First-principles data

1. calcium hafnate (CaHfO3) in No. 63: GGA-PBE formation energy -3.27 eV/atom; vs measured: CaHfO3 (Pnma): formation enthalpy -433 kcal/mol, or -3.755 eV/atom (298 K)
2. inverse perovskite strontium lithium hydride in No. 221: G0W0 with spin-orbit coupling calculated band gap 3.94 eV
3. Na2AgP in No. 63: PET-OMAD, quasi-harmonic to first order (on a structure that the potential relaxed and DFT didn't) mean linear thermal expansion at 300 K by a learned potential 23.9 10⁻⁶/K, mean Grüneisen parameter at 300 K by a learned potential 1.19, thermal expansion along a at 300 K by a learned potential 15.8 10⁻⁶/K, thermal expansion along b at 300 K by a learned potential 10.0 10⁻⁶/K, thermal expansion along c at 300 K by a learned potential 46.0 10⁻⁶/K
4. Sn2Ge3O8 in No. 166: r²SCAN density 4.75 g/cm³, cohesive energy 4.77 eV/atom
5. CsTi2Cu2As3 in P-4m2: r²SCAN density 5.42 g/cm³, energy above competing phases 91 meV/atom, cohesive energy 3.89 eV/atom, states at Fermi level 0.51 per eV per atom
6. Na4BiH in Cmc21: r²SCAN calculated Kane energy of the transition across the least direct gap 1.76 eV, calculated height of the onset of absorption above the band gap 0.33 eV
7. WAsSe in R-3m: r²SCAN formation energy -0.29 eV/atom
8. Lu2Pd2In in No. 127: r²SCAN net magnetic moment 0.00 μB/atom
9. Tl4Nb2O7 in No. 164: r2SCAN, averaged at 300 K mean hole mass 0.73 mₑ
10. InTeI in No. 36: HSE06 with spin-orbit coupling band gap with spin-orbit coupling in HSE06 1.86 eV, spin splitting at the valence edge in HSE06 44 meV, Rashba coefficient of the valence edge in HSE06 0.85 eV Å, share of the valence edge's spins on one axis in HSE06 100 %, overall share of the valence edge's spins on one axis in HSE06 100 %, spin splitting at the conduction edge in HSE06 15 meV
11. Bi(TeO3)F in P21/c: G0W0 with spin-orbit coupling calculated band gap 4.63 eV
12. BaMgPF in P4/nmm: r²SCAN volume 22.2 Å³/atom
13. TbAg2Si2 in I4/mmm: PBEsol, quasi-harmonic to first order mean linear thermal expansion from 300 to 1000 K by PBEsol 13.4 10⁻⁶/K, mean linear thermal expansion at 300 K by PBEsol 12.7 10⁻⁶/K, mean Grüneisen parameter at 300 K by PBEsol 1.99, thermal pressure coefficient at 300 K by PBEsol 4.26 MPa/K
14. Cu2TlGa5 in No. 129: anisotropic Eliashberg theory in r2SCAN superconducting temperature by anisotropic Eliashberg theory in r2SCAN 2.6 K
15. Cs2AgYCl6 in Fm-3m: GGA-PBEsol calculated least direct gap 4.04 eV
16. LiCoSi4 in No. 140: GGA-PBEsol resistivity at 300 K of a square wire 8 nm wide 13.9 μΩ cm
17. ZrMoO2Cl4 in No. 12: r2SCAN+D4 formation energy -2.06 eV/atom
18. NbSeCl in No. 12: HSE calculated band gap 0.09 eV
19. TlCuSb2Te4 in No. 160: HSE calculated least direct gap 0.72 eV
20. Nb6PdSn in No. 200, wavelength: 633, thickness: 10: r²SCAN least plasma energy over polarisations 3.51 eV, reflectance at 633 nm 66 %, plasmonic quality −ε1/ε2 at 633 nm 0.21, lightness L* 85, redness a* -1, yellowness b* 5
21. SrPtS in No. 36: r²SCAN density 7.07 g/cm³, energy above competing phases 277 meV/atom, cohesive energy 4.84 eV/atom
22. C2H12B10 in C2/m: r2SCAN+rVV10 formation energy -0.16 eV/atom
23. Sr3AsN in No. 63: HSE calculated least direct gap 0.56 eV
24. HgTe2O5 in No. 60: r2SCAN with independent particles and HSE06's gap, where absorption reaches 1 per μm (remark: 0.48 eV above the gap) photon energy at which absorption reaches 1 per μm 3.61 eV